Calculations on a substitutional O impurity at the N site next to a substitutional O impurity at the N site in beta-trisilicon tetranitride with DFT-r2SCAN (remark: the host may rearrange around O_N(-1)) yield a complex binding energy for O_N⁻ + O_N⁺ → (O_N-O_N)⁰ (> 0 is attractive) of 1.18 eV.
Calculations on a random mixed crystal of Pb0.743Sr0.257Te (space group Fm-3m) with r2SCAN+rVV10 yield an E_mix of 12.2 meV/atom, a regular-solution coefficient of the mixing energy of 0.127 eV per shared site, a calculated density of 7.21 g/cm³ and a deviation from Vegard's law, (V − V_Vegard)/V_Vegard of 0.4 %.
Calculations on a substitutional Al impurity at the Zr site in NZP-type SrZr4(PO4)6 (site 6c at 0 0 0.15) with DFT-HSE06 (remark: further charges may be stable) yield a charge-state transition level (0/-) referenced to the VBM of 0.86 eV and a charge-state transition level (0/-) under the CBM of 5.55 eV.
Calculations on the (100) surface plane of YAP (yttrium monoaluminate) (outermost layer 2 O, subsurface Y, from the bulk band edges) with DFT-HSE06 yield an ionization potential (IP) of 7.78 eV.
Calculations on the (100) surface plane of γ-lanthanum metal (outermost layer La, subsurface La) with DFT-r2SCAN yield a surface energy of 0.64 J/m².
With DFT-r2SCAN, we obtain for the (001) surface of Ba7Fe(BO3)6 (space group P-1) (ending in Ba over 3 O, from the bulk band edges) a conduction band minimum below the vacuum level of 3.32 eV.
With r2SCAN with HSE06 band edges, we obtain for a substitutional Cd impurity at the Ag site in AgAuO2 (space group P2_1/c) (in equilibrium with the phases into which the crystal would decompose) an E_form (EF at midgap) of 1.08 eV.
With r2SCAN+rVV10, we obtain for a random mixed crystal of CdSSe (Se fraction 0.636) (space group P6_3mc) an enthalpy of formation of -0.74 eV per atom.
Calculations on the (100) surface plane of BaMnBiF (space group P4/nmm) (outermost layer BaMnBiF, subsurface BaMnBiF) with r2SCAN+rVV10 yield a shift of the outer Ba atoms toward the vacuum, relative to the slab midplane of -0.15 Å, a shift of the outer Mn atoms toward the vacuum, relative to the slab midplane of -0.37 Å, a shift of the outer Bi atoms toward the vacuum, relative to the slab midplane of 0.18 Å and a shift of the outer F atoms toward the vacuum, relative to the slab midplane of -0.12 Å.
Calculations on the (10-1) surface of Ag2NiRhF8 (space group P2/m) (ending in 2 F over 2 F and Ag2NiRh) with DFT-r2SCAN yield a directionally averaged tensile surface stress of 0.4 N/m.
Calculations on a H interstitial in ordered W0.875Mo0.125Se2 (space group P-6m2) with r2SCAN+rVV10 with HSE06 band edges yield a charge-state transition level (+/0) referenced to the VBM of 1.12 eV, a charge-state transition level (+/0) under the CBM of 0.36 eV, a charge-state transition level (0/-) referenced to the VBM of 1.37 eV and a charge-state transition level (0/-) under the CBM of 0.11 eV.
Calculations on Mo3SeCl7 (space group P3m1) with r2SCAN+U+rVV10 yield a net magnetization of 0.00 μB per atom.
Calculations on the (110) surface plane of Sr6ScRu2O12 (space group C2/m) (outermost layer Sr, subsurface O and ScO) with DFT-r2SCAN yield a WF of 2.66 eV.
With DFT-HSE06, we obtain for a substitutional La impurity at the Hg site in ordered Mg0.25Hg0.75S (space group P-43m) a charge-state transition level (+/0) referenced to the VBM of 1.37 eV and a charge-state transition level (+/0) under the CBM of 0.00 eV.
With DD-RSH-CAM, we obtain for an O monovacancy in magnesium metasilicate (MgSiO3) (space group Pbca) (site 8c at 0.17 0.2 0.72) (remark: further charges may be stable) a charge-state transition level (2+/0) referenced to the VBM of 5.18 eV and a charge-state transition level (2+/0) under the CBM of 4.04 eV.
Calculations on the (110) surface of CrNiB3 (space group Cmcm) (ending in Cr over Ni) with DFT-r2SCAN yield a shift of the outer Cr atoms toward the vacuum, relative to the slab midplane of -0.12 Å.
Calculations on an Al antisite on the Mg site in Mg2Al2Se5 (space group P-3m1) (in the growth that favours it most) with r2SCAN+rVV10 with HSE06 band edges (remark: further charges may be stable) yield an E_form (EF at midgap) of -0.30 eV.
With DFT-r2SCAN, we obtain for a substitutional Ge impurity at the Al site next to a substitutional La impurity at the Al site in corundum (aluminum(III) oxide) a complex binding energy for Ge_Al⁺ + La_Al²⁺ → (Ge_Al-La_Al)³⁺ (> 0 is attractive) of -0.41 eV, a complex binding energy for Ge_Al⁺ + La_Al⁺ → (Ge_Al-La_Al)²⁺ (> 0 is attractive) of -0.06 eV, a complex binding energy for Ge_Al⁺ + La_Al⁰ → (Ge_Al-La_Al)⁺ (> 0 is attractive) of 0.34 eV and a complex binding energy for Ge_Al⁻ + La_Al⁰ → (Ge_Al-La_Al)⁻ (> 0 is attractive) of 0.30 eV.
With r2SCAN+rVV10, we obtain for the (001) surface of LaSe2 (space group P21/c) (ending in LaSe2 over LaSe2, LaSe2, LaSe2 and LaSe, from the bulk band edges) an ionization potential (IP) of 4.36 eV.
With r2SCAN with HSE06 band edges, we obtain for a H interstitial in clinobarylite (BaBe2Si2O7) (in the growth that favours it most) an E_form (EF at midgap) of 1.73 eV.
With DFT-r2SCAN, we obtain for an O monovacancy in argutite (germanium(IV) oxide) a charge-state transition level (2+/0) referenced to the VBM of 1.64 eV.
With r2SCAN with HSE06 band edges, we obtain for a substitutional P impurity at the Si site in orthorhombic barium silicide (site 4c at 0.2 0.25 0.47, in the growth that favours it most) (remark: further charges may be stable) a formation energy (charge +1, Fermi level at VBM) of -0.04 eV.
With r2SCAN+rVV10, we obtain for Ca(NH2SO3)2·4H2O (space group C2/c) an electron affinity of the monolayer of 0.86 eV, a monolayer thickness excluding van der Waals radii of 5.57 Å, a centre-to-centre layer separation in the crystal of 5.56 Å and a shortest interlayer contact distance d_min of 1.80 Å.
With r2SCAN+rVV10, we obtain for the (021) surface of β-TeO2 (space group Pbca) (ending in O over Te, from the bulk band edges) an ionization potential (IP) of 5.87 eV.
With r2SCAN with HSE06 band edges, we obtain for a substitutional F impurity at the S site in CdGa4As4S (space group R3m) a ZPL energy for hole capture by the -1 charge state of 0.81 eV, a reorganization energy for hole capture by the q = -1 defect of 0.29 eV, an average vibrational quantum for hole capture by a center of charge -1 of 20 meV, a HR factor S, lower limit (h⁺ capture, charge state -1) of 14.7, a classical energy barrier for hole capture by multiphonon emission at charge -1 of 0.23 eV and a peak emission energy Eem for hole capture at charge -1 (if radiative) of 0.52 eV.
Calculations on a random alloy of Al1.875Lu0.125O3 (space group R-3c) with DFT-r2SCAN yield an enthalpy of formation of -3.30 eV per atom.
Calculations on Si on Ga's site in Ga3Al2P3S3 (space group Pmm2) (site 1a at 0 0 0, in the growth that favours it most) with r2SCAN with HSE06 band edges (remark: further charges may be stable) yield a formation energy (charge +1, Fermi level at VBM) of -1.04 eV, a formation energy (charge 0, Fermi level at VBM) of 1.50 eV and a formation energy (charge -1, Fermi level at VBM) of 3.96 eV.
With DFT-r2SCAN, we obtain for the (001) surface of ZrNbO4 (space group C2/m) (ending in O over NbO2) a surface energy of 0.79 J/m².
With r2SCAN with HSE06 band edges, we obtain for Mn on Y's site in cubic Y2O3 (space group Ia-3) (site 8a at 0 0 0) a charge-state transition level (+/0) referenced to the VBM of 2.47 eV, a charge-state transition level (+/0) under the CBM of 3.19 eV, a charge-state transition level (0/-) referenced to the VBM of 3.06 eV and a charge-state transition level (0/-) under the CBM of 2.60 eV.
Calculations on a substitutional Li impurity at the Mg site in beta-anhydrous magnesium sulfate (in the growth that favours it most) with r2SCAN with HSE06 band edges (remark: further charges may be stable) yield a formation energy (charge 0, Fermi level at VBM) of 1.16 eV and a formation energy (charge -1, Fermi level at VBM) of 3.01 eV.
With DFT-r2SCAN, we obtain for the (111) surface plane of TiRuRhGa (space group F-43m) (outermost layer half a layer of Rh, subsurface Ti) a WF of 4.03 eV.
With DFT-r2SCAN, we obtain for a random mixed crystal of Mo0.381Cr0.619Si2 (space group P6_222) an average Mo–Si nearest-neighbor distance of 2.58 Å and an average Cr–Si nearest-neighbor distance of 2.53 Å.